compound	method	energy from the start [eV]
Si: the Si(001) surface with 3 O and 3 H added, structure 736c60	PBEsol	-2.10